SCAN+rVV10 gives Ge replacing Ta (Ge_Ta) (13-fold site) in tetragonal tantalum selenide Ta2Se [P4/nmm] (Ge doping level: 12.5%) a density of states within about 0.4 eV of the Fermi level of 0.498 states/eV per atom. HSE gives tetragonal La-Pd-In compound La2Pd2In [P4/mbm] (remark: doubtful) a density of states within about 0.2 eV of the Fermi level of 0.407 states/eV per atom. r²SCAN predicts that orthorhombic Ni-Zn compound NiZn6 [Cmcm] has a density of states within about 0.4 eV of the Fermi level of 0.255 states/eV per atom. DFT-LDA predicts that the (001) surface plane of orthorhombic NaHF2 [Pnnm] (film 6.9 angstroms in thickness) has an ionization energy of 8.4 eV. HISS+SOC gives the (001) surface plane of monoclinic iridium indium oxide IrInO4 [P2/c] (film 10.6 angstroms in thickness) (remark: doubtful) a theoretical smallest direct gap of 1.629 eV. HSE gives perovskite KNiF3 [Pm-3m] a theoretical widest gap near the Fermi level of 6.254 eV, a theoretical gap between filled and empty levels of 6.254 eV and a largest spin moment on one atom of 1.760 μB. When it is measured, the band gap is 6.2 eV (cubic perovskite, approximate value) and the ordered moment is 2.2 μB (perovskite, for Ni). HSE12s gives Zr replacing vanadium (Zr_V) in B2 VRu [Pm-3m] (site fraction 1/16) a density of states within about 0.4 eV of the Fermi level of 0.862 states/eV per atom. MACE-MPA-0 (machine-learned potential) predicts that orthorhombic indium gold antimonide InAu2Sb [Pmmn] has a volume of 24 Å³ per atom.